Calculated properties

Compound; Symmetry; Case; Functional; Remark; Result
ordered GeSe0.25S0.75; P-1; Bi_{S} center, an ordered alloy, on the 2i site with 3 Ge neighbours at a mean 2.43 Å; r2SCAN+rVV10 with HSE06 band edges; this method missed its lab check on levels; "zero-phonon line energy E_ZPL for capture of an electron by the defect with charge 0 1.09 eV; Franck–Condon shift for electron capture at charge 0 0.20 eV; mean phonon energy of the q → q − 1 electron-capture transition with q = 0 19 meV; lower bound on the HR factor for electron capture at charge 0 10.7; classical barrier for nonradiative electron capture in the 0 charge state 0.97 eV; emission FWHM at 300 K for electron capture in charge state 0 0.25 eV"
zinc blende ZnS; -; Si_{Zn} center; r2SCAN with HSE06 band edges; -; "zero-phonon line for hole capture in charge state 0 2.23 eV; lattice relaxation energy for hole capture by the 0 charge state 1.33 eV; avg. phonon energy (h⁺ capture at q = 0) 25 meV; lower-bound Huang-Rhys factor for capture of a hole by the defect with charge 0 53.9; classical hole capture barrier (q = 0) 0.15 eV; emission FWHM at 300 K for hole capture in charge state 0 0.64 eV"